r2SCAN+rVV10//rev-vdW-DF2 run on scission of surface-bound RuH2(PF3)3 into surface-bound RuH2(PF3)2 and PF3 on Ru(0001) (remark: this method puts whole depositions too far uphill; a ligand is bound by another atom than usual) finished: reaction energy (each species adsorbed separately) = -0.46 eV
rev-vdW-DF2//r2SCAN+rVV10 run on clean molybdenum (110) surface, reaction Hf(NMe2)4 → C8H23HfN4* + H* (by C-H scission; Hf(NMe2)4 = tetrakis(dimethylamido)hafnium) at a full inhibitor layer of (dimethylamino)trimethylsilane (bound by SiMe3(NMe2) → SiC5H14N* + ½ H2; 2.0 per nm²), 1.54 nm² periodic slab model (remark: not checked against measurements; the inhibitors move aside, over an unknown barrier) finished: reaction energy (from the separated reactants to the adsorbed products) = 0.35 eV